First-principles data

When In2Hf2O7 (space group C2/m) is calculated with GGA-PBEsol, the E_form is -2.58 eV atom⁻¹.

When LaC8 (space group P6/mmm) is calculated with WC, the E_form is -0.11 eV atom⁻¹.

We ran r²SCAN on CrCu8 (space group I4/mmm) and found that its E_form is 0.07 eV atom⁻¹.

We ran r²SCAN on Rh21Ni2Pt (space group Immm) and found that its E_form is 0.01 eV atom⁻¹.

We ran r²SCAN on YAgSi (space group Pnma) and found that its E_form is -0.64 eV atom⁻¹.

We ran MACE-MPA-0 (machine-learned potential) on BaAl4O7 (space group P63/m) and found that its E_form is -3.18 eV atom⁻¹.

When CuIrS2 (space group C2/m) is calculated with BLYP (remark: doubtful: it includes the strain energy of another functional's geometry), the E_form is -0.17 eV atom⁻¹.

As measured, InCl3 (C2/m) has a formation enthalpy of -128.5 kcal/mol, or -1.393 eV/atom (298 K). When indium(III) chloride (space group C2/m) is calculated with rev-vdW-DF2, the E_form is -1.25 eV atom⁻¹.

We ran GGA-PBEsol on Mo2Sn3Te10 (space group C2/m) and found that its E_form is -0.09 eV atom⁻¹.

When Ti4TaN4 (space group I4/m) is calculated with HSE (remark: doubtful: it includes the strain energy of another functional's geometry), the E_form is -1.63 eV atom⁻¹.

We ran r²SCAN on Cu3PtZn (space group C2/c) and found that its E_form is -0.20 eV atom⁻¹.

When BiSO (space group I4/mmm) is calculated with HSE (remark: doubtful: it includes the strain energy of another functional's geometry), the E_form is -0.73 eV atom⁻¹.

When AgBF5 (space group P4/n) is calculated with SCAN (remark: doubtful: it includes the strain energy of another functional's geometry), the E_form is -2.32 eV atom⁻¹.

When Cs2SiH6 (space group P-3m1) is calculated with GGA-PBEsol, the E_form is -0.24 eV atom⁻¹.

When PdCu2Al (space group F-43m) is calculated with TM (remark: doubtful: it includes the strain energy of another functional's geometry), the E_form is -0.36 eV atom⁻¹.

When Y5Ag (space group P4/mmm) is calculated with WC (remark: doubtful: it includes the strain energy of another functional's geometry), the E_form is -0.07 eV atom⁻¹.

We ran optPBE-vdW on NbCuSn (space group Pnma) (remark: doubtful: it includes the strain energy of another functional's geometry) and found that its E_form is 0.02 eV atom⁻¹.

We ran optB86b-vdW on B19 VPt (remark: doubtful: it includes the strain energy of another functional's geometry) and found that its E_form is -0.56 eV atom⁻¹.

We ran PET-MAD-S 1.6 (machine-learned potential) on K2Li2ThS4 (space group C2/m) and found that its E_form is -1.85 eV atom⁻¹.

When Sc4Sb3S (space group Cmmm) is calculated with vdW-DF3-opt2, the E_form is -1.23 eV atom⁻¹.

When TiAuCu2 (space group Fm-3m) is calculated with DFT-LDA (remark: doubtful: it includes the strain energy of another functional's geometry), the E_form is -0.22 eV atom⁻¹.

We ran GGA-PBEsol on Sr8Ca (space group I4/mmm) and found that its E_form is 0.00 eV atom⁻¹.

When Si2AsNO (space group P21) is calculated with SevenNet-0 (machine-learned potential), the E_form is -0.96 eV atom⁻¹.

We ran MS0 on ordered Pd4Se0.5S0.5 (space group P-4) (remark: doubtful: it includes the strain energy of another functional's geometry) and found that its E_form is -0.14 eV atom⁻¹.